Compound	Case	Functional	Remark	E_seg vs. substitutional solute in bulk Ru (E_seg < 0: segregation favored) [eV]
Co-doped (10-13)[1-210] symmetric tilt GB in hcp Ru	substituting on the most open Ru site, one solute atom per 0.67 nm²	r2SCAN	this method missed its lab check	-0.01